Simulation summary

the reaction RhF6* + Zn* → RhF5* + ZnF* on Rh(111) precovered with 15.9 Zn per nm², 1.01 nm² cell
functional: optB88-vdW//rev-vdW-DF2
remark: the same calculation in rev-vdW-DF2 missed its lab check on clean surfaces' barriers; it may split as it lands; the barrier may be too low, as DFT didn't follow the whole path; a lower minimum lies just before the saddle; DFT didn't follow the whole path; the top lies below the separated reactants or products
activation barrier with respect to the separately adsorbed reactants: -0.24 eV

clean (10-10)-oriented GaN surface, reaction H2O(g) → OH* + H* (dissociative adsorption; OH goes to the Ga atom and H to the N atom) at two top atoms that face each other across a trough (bare Ga and bare N), 1.32 nm² cell
functional: ωB97M-V//r2SCAN+rVV10
remark: not checked against measurements
ΔE_rxn from the separated reactants to the product: -2.16 eV

CoSi [P213], free-standing 1.1 nm thick (100) film, 20 atomic layers, both faces Co/Si-terminated and cut 0.87 Å above the next Co/Si layer, with 5.2 N atoms/nm² adsorbed in an ordered layer on the top face
functional: PBEsol on rescaled r2SCAN geometries
remark: functionals differ widely on its moments
maximum magnetic moment per atomic site: 0.34 μB
minimum local magnetic moment (negative if antiparallel to the largest): 0.00 μB
sum of local magnetic moments per 21-atom cell: 0.95 μB

gallium monophosphide (GaP), Ru_Ga defect, charge -1, spin 1, about C3v symmetry, nucleus: P with 1 Ru at 2.27 Å and 3 Ga at 2.36 to 2.37 Å, 2.27 Å from the atom with the most spin
functional: HSE06
remark: the ground state is unsure; the isotropic part lacks core polarization
isotropic ³¹P hyperfine coupling constant: -39.6 MHz
anisotropic part of the ³¹P hyperfine tensor, (A∥ − a_iso)/2: -3.90 MHz

clean Ir(111), surface Ir atom (bonded to 9 Ir, and to Si of the adsorbate; 0.1 Å above the adsorbate-free surface's top heavy atom; one of 2 alike) beside intact adsorbed SiCl2, coverage 0.98 per nm²
functional: r2SCAN ΔSCF on r2SCAN+rVV10 geometries
remark: its lab check passed, but had no case like this; at best metastable, as a reacted form is lower
Ir 4f7/2 binding energy (referenced to the Fermi level, calibrated to one measured line): 60.44 eV
E_B(Ir 4f7/2) − E_B(substrate Ir 4f7/2): -0.37 eV
Ir 4f7/2 BE shift from the substrate line (initial-state part only): -0.51 eV
final-state relaxation term in BE(Ir 4f7/2) − BE(substrate Ir 4f7/2): 0.14 eV

HfZrO4 [Pc], Si on Hf's site next to Sr on Hf's site, polar orthorhombic phase, Hf and Zr in alternate (001) planes, charge -1, spin 1/2, about C1 symmetry, nucleus: O with 2 Hf at 2.07 to 2.12 Å and 1 Zr at 2.15 Å, 2.56 Å from the atom with the most spin
functional: HSE06
remark: this charge is never the stable one
smallest-magnitude principal value of the ¹⁷O hyperfine tensor: -1.02 MHz
intermediate-magnitude principal value of the ¹⁷O hyperfine tensor: -1.23 MHz
¹⁷O HFC principal value A_ii (greatest in magnitude): -23.3 MHz
core spin-polarisation contribution to A_iso(¹⁷O): 6.11 MHz

SiMe3Cl adsorbed on bare amorphous Al2O3, coverage 0.90 per nm², intact
functional: RPBE-D3//r2SCAN+rVV10
remark: not checked against measurements; one small patch, and a learned potential made the glass; at best metastable, as a reacted form is lower in r2SCAN+rVV10
adsorption energy (negative if bound): -0.84 eV

amorphous InZnO_x (In/Zn = 5/1), O atom (bonded to 3 In at 2.03 to 2.15 Å), defect-free, quenched sample 3
functional: HSE06 on r2SCAN geometries
remark: such values missed their lab check; a learned potential made the glass
¹⁷O quadrupolar coupling constant C_Q: 5.56 MHz

zinc blende ZnO with Na on 8.33% of the cation sites and In on 8.33% of the cation sites, stress-free, one quasi-random Zn40Na4In4O48 cell
functional: r2SCAN+rVV10
CN_eff(O): 3.9
mean O bond length: 1.984 Å

wurtzite GaN with 6.25% Mg and 2.08% W on the cation sublattice, stress-free, one quasi-random Ga44Mg3WN48 cell, uniform polarization reversal through the layered hexagonal structure
functional: r2SCAN+rVV10
mean distance moved by the anions relative to the cations: 1.268 Å
effective charge per anion over the polarisation reversal path: -2.99 e

am-HfO2 with a surface OH concentration of 6.7 per nm², surface Hf atom (bonded to 6 O; 1.7 Å below the adsorbate-free surface's top heavy atom; one of 3 alike) beside reacted SiH2 (turned into H3OSi (with OH from the slab, on O)), coverage 0.84 per nm²
functional: HSE06 ΔSCF on r2SCAN+rVV10 geometries
remark: its lab check passed, but had no case like this; one small patch, and a learned potential made the glass; its calibration, in a metal, may not carry over; other products may be lower; less sure, as electrons probably drifted into a level that the hole pulls down; less sure for a transition metal in a compound
E_B(Hf 4f7/2) (adsorbate-free surface E_vac = 0, calibrated to one experimental line): 19.82 eV

the reaction CH2CCHNCH2* → CH2CCHNCH* + H* on Al/Cu-terminated θ-CuAl2(101)
functional: rev-vdW-DF2
remark: this method missed its lab check
activation barrier relative to the adsorbed reactant: 1.08 eV
transition-state level on the energy profile, with the gas-phase reactant as zero: -1.62 eV

amorphous phase of In-Ga-Zn-O with 1:3:2 cation stoichiometry, O atom (bonded to 1 In and 2 Ga; 3.86 Å from the defect) at interstitial H (charge -1; as H on metal; nearest metals Ga at 1.8 Å, In at 1.9 Å, Ga at 3.1 Å, Ga at 3.3 Å and Ga at 3.3 Å)
functional: r2SCAN
remark: not checked against measurements; a learned potential made the glass; usually not the lowest form at this charge; includes a lasting rearrangement of the glass; without the cell's charged background, about 0.2 eV higher per unit of positive charge; with the core hole its sign may differ
O 1s binding energy shift in the initial-state approximation, relative to the O mean in the pristine film: 0.31 eV
initial-state O 1s core-level binding energy shift relative to the same atom in the defect-free structure: -0.02 eV

InAl3P4 [P-43m], Cd on In's site, an ordered alloy
functional: r2SCAN with HSE06 band edges
remark: may be too deep; the host's gap may be too narrow; only probably shallow; this method missed its lab check
charge-state transition level (0/1−) referenced to the VBM: 0.24 eV
charge-state transition level (0/1−) under the CBM: 2.16 eV

Ru(EtCp)2 adsorbed on bare Ru(0001), coverage 0.99 per nm², reacted: its Ru on 3 Ru, 4 of its C on 1 Ru, 1 of its H on 1 Ru, rearranged, and in the adsorbate 4 Ru-C and 1 C-H bonds opened and 1 Ru-H bond formed
functional: rev-vdW-DF2
remark: the same calculation in r2SCAN+rVV10 missed its lab check; other products may be lower
reactive adsorption energy from the gas (negative if exothermic): -3.51 eV

oxygen interstitial in a-In2O3, mean over 7 sites with 4 In around the defect's anion, Fermi level at the conduction band minimum, against ½O2
functional: HSE06
remark: a learned potential made the glass; not checked against measurements, and a related check on crystals missed
E^f (q = -2): -0.48 eV

bixbyite yttrium sesquioxide, (Al_Y + Si_Y) complex, charge -1, on the Y site with 6 O at 2.28 Å and the Y site with 6 O at 2.25 to 2.33 Å
functional: r2SCAN
net atomic charge from Bader analysis for one Y atom 3.2 Å from the center of the defect: 2.20 e
net atomic charge from Bader analysis for one O atom 3.4 Å from the center of the defect: -1.43 e
Bader charge of one O atom 3.6 Å from the defect center (lower value of the 2 types at that distance): -1.58 e
q_Bader(O) for one atom 3.6 Å from the defect center (higher of 2 distinct values at this distance): -1.42 e
net atomic charge from Bader analysis for one O atom 3.7 Å from the center of the defect: -1.56 e
net atomic charge from Bader analysis for one O atom 4.6 Å from the center of the defect: -1.42 e

hydroxylated α-cristobalite SiO2(101) (single silanols, 4.9 OH/nm²), reaction In-O-H* + ZnEt2 → In-O-ZnEt* + C2H6 (next cycle's ligand exchange; following O-H* + InMe3 → O-InMe2* + CH4 and then O-InMe2* + H2O → O-InMe(OH)* + CH4 and then O-InMe(OH)* + H2O → O-In(OH)2* + CH4; the grafted In is bonded to one O and one OH of the surface), 1.63 nm² cell
functional: RPBE//r2SCAN+rVV10
remark: r2SCAN+rVV10 missed its lab check on barriers; other bonds change too; the starting surface has a lower form
backward activation energy from the adsorbed product complex: 1.89 eV

Hf0.5Zr0.5O2:Mg,W (6.25 and 6.25 cat%, respectively) in the monoclinic P21/c phase, stress-free, one quasi-random Hf14Zr14Mg2W2O64 cell
functional: PBEsol
remark: not checked against measurements
E − E_Pca2_1: -49.9 meV per formula unit

aluminium nitride (AlN), (Ca_Al + V_Al) complex, net spin 1 μB at charge -1 and 2 μB at charge -2, in a metastable form at charge -2
functional: r2SCAN
remark: the spin is unsure; a lower electronic state was found; the pair isn't bound at some charges; such values missed their lab check
emission FWHM at 0 K for hole capture in charge state -2: 0.59 eV

clean Ta(110), ordered monolayer of the thiol C12H10S (R-SH → RS* + ½ H2, R = biphenyl-4-yl), 5.21 molecules per nm², 2 per cell
functional: rev-vdW-DF2
average number of bonds to the surface: 3.5 per molecule
avg. bond length, adsorbate S to substrate Ta: 2.54 Å

amorphous SiO2 on monolayer MoS2, Si atom (bonded to 3 O at 1.59 to 1.60 Å and 1 S at 2.33 Å; 2.6 Å from the defect's centre; 1.4 Å into the amorphous SiO2 from the interface) at an O vacancy (charge +2; 1.8 Å into the amorphous SiO2 from the interface) in a stack
functional: PBEsol ΔSCF on HSE06+D3(BJ) geometries
remark: atoms' shifts narrowly missed their lab check; one small model of the interface; includes a wider rearrangement of the stack; the frozen core made Si's shifts 12% too large in test molecules
silicon 2p binding energy minus its average over the interior of the amorphous SiO2 lacking the defect: 0.52 eV
initial-state (IS) core-level shift ΔE_IS of Si 2p, with the mean binding energy inside the defect-free amorphous SiO2 taken as zero: 1.73 eV
Si 2p final-state shift, referenced to the mean peak position in the interior of the pristine amorphous SiO2: -1.21 eV

hydroxylated (0001) surface of wurtzite ZnO with 5.6 bridging OH groups per nm², Zn atom (in C2H5Zn; bonded to C, and to 2 O of the surface) of reacted ZnEt2 (split into C2H5Zn (on O) and C2H5 (on Zn)), coverage 0.92 per nm²
functional: PBEsol ΔSCF on r2SCAN+rVV10 geometries
remark: not checked against measurements; the slab has an unscreened polarization field; other products may be lower
core-level Zn 2p3/2 binding-energy shift relative to Zn bonded to 2 C in gaseous ZnEt2: -3.56 eV

amorphous phase of In-Ga-Zn-O with 2:1:3 cation stoichiometry, Zn atom (bonded to 4 O at 1.90 to 2.06 Å) (the lower in coupling of 2 such), defect-free, quenched sample 5
functional: r2SCAN
remark: such values missed their lab check; a learned potential made the glass
⁶⁷Zn NQCC (C_Q): 18.6 MHz
asymmetry parameter of the nuclear quadrupole interaction: 0.53